{"formula": "Cr4BeB4", "sg": "C2/m, monoclinic", "xc": "r2SCAN meta-GGA", "largest local moment [μB]": 0.91, "magnetization [T]": 0.00, "Fermi-level spin polarization magnitude [%]": 0.00}
{"formula": "MgCd2ZnTe4", "sg": "P-4m2, tetragonal", "xc": "r2SCAN meta-GGA", "average volume per atom [Å³ per atom]": 33.1}